Calculated properties

formula  space group  functional  remark  total energy with respect to the Cmcm structure [meV per atom]
copper(II) selenide  P63/mmc, hexagonal  DFT-r2SCAN  doubtful: it includes the strain energy of another functional's geometry  92.09
magnesium dititanate  Pmmn, orthorhombic  WC  doubtful: it includes the strain energy of another functional's geometry  153.8
silver selenide  Cmce, orthorhombic  WC  doubtful: it includes the strain energy of another functional's geometry  5.16
alpha-cristobalite silica  P41212, tetragonal  DFT-r2SCAN  doubtful: it includes the strain energy of another functional's geometry  -17.55